Calculated properties

AM05 predicts that CaLi₂ [Fd3̄m] (lattice fixed to that of CaAl₂) has a theoretical band gap of 0.00 eV.
HSE06 gives NbVC [Cmmm] a theoretical band gap of 0.00 eV.
BLYP gives Ge11Si5 [P3m1] a theoretical band gap of 0.31 eV.
HSEsol gives AgCuIn [I4mm] a theoretical band gap of 0.00 eV.
r2SCAN predicts that NbVO₅ [Ama2] (biaxial ε∥ = +2.4%, (001) plane) has a theoretical band gap of 2.43 eV.
GW (G₀W₀@PBEsol) predicts that GaSe [Cm] has a theoretical band gap of 1.34 eV. Experimentally, GaSe (β) has a band gap of 2.1 eV (single crystal).
LDA predicts that MoSeTe [P3̄m1] has a theoretical band gap of 0.00 eV.
HSE06 gives InSb-IV [Cmcm] (-1.2% uniaxial strain along [001]) a theoretical band gap of 0.00 eV. Measurements on unstrained InSb (sphalerite, F-43m) find a band gap of 0.17 eV (300 K, direct).
evGW0@r²SCAN predicts that Ba₂SrTe₃ [P3̄m1] has a theoretical band gap of 3.06 eV.
PBEsol+DMFT predicts that ScMn₂Si₂ [I4/mmm] has a theoretical band gap of 0.00 eV.
HSE06 predicts that Pb5S2Se2Te [R3m] (+1% uniaxial strain along [0001]) has a theoretical band gap of 0.78 eV.
HISS gives Cu₃SbS₄ [I4̄2m] (lattice fixed to that of Cu₃SbSe₄) (remark: doubtful) a theoretical band gap of 0.59 eV. In the lab, unstrained Cu3SbS4 (famatinite, I-42m) shows a band gap of 0.74 eV (298 K).
r2SCAN predicts that Mo3Sb [Pm-3n] has a theoretical band gap of 0.00 eV.
optPBE-vdW predicts that Sc2MnAuC [P4/mmm] (at 2 GPa) (remark: not the ground state) has a theoretical band gap of 0.00 eV.
PBEsol predicts that ReRh2 [Cmcm] (+2% biaxial strain in the (010) plane) has a theoretical band gap of 0.00 eV.
HSE06 predicts that LaO2 [Amm2] has a theoretical band gap of 4.28 eV.